DFT results

1. Pt₂PbBi₃ (Pm): r2SCAN meta-GGA net magnetic moment 0.00 μB per atom
2. CaV₂O₆ (C2/m): r2SCAN meta-GGA electronic permittivity by r2SCAN 3.93
3. paraelectric LiNbO₃: r2SCAN meta-GGA net magnetic moment 0.00 μB per atom
4. KAgTe (P4/nmm): DD-r²SCANH with spin-orbit coupling calculated band gap 1.94 eV
5. Li₃AgCr₂O₈ (C2/m): an optimally tuned hybrid (PBE-based) tuned share of exact exchange at short range 29.0 %, spread of the Wannier function that it's tuned on 5.05 Å²
6. Bi2CdPdO6 (R3): a switching path ideal switching field 46.4 MV/cm
7. Cu₂ICl (I4̄2d): r²SCAN+rVV10 density-of-states mass of the electrons 0.22 mₑ, electron mass in the lightest direction 0.23 mₑ, electron mass in the heaviest direction 0.23 mₑ, electrons' distance to the next band at their edge 1.87 eV, density-of-states mass of the holes 3.31 mₑ, hole mass in the lightest direction 1.40 mₑ
8. chalcopyrite ZnGeP₂ (I4̄2d): HSE06 hybrid DFT calculated least direct gap 2.02 eV [experiment: smallest direct gap = 2.34 eV (300 K, reflectance spectra)]